DFT results

Task: estimate the SevenNet-0 (machine-learned potential) result for Mg$_{6}$TiO$_{8}$ (Fm$\bar{3}$m).
Answer: bulk modulus 128 GPa

Q: What does SevenNet-l3i5 (machine-learned potential) give for NiGa4 (P3121)?
A: The bulk modulus is 63 GPa.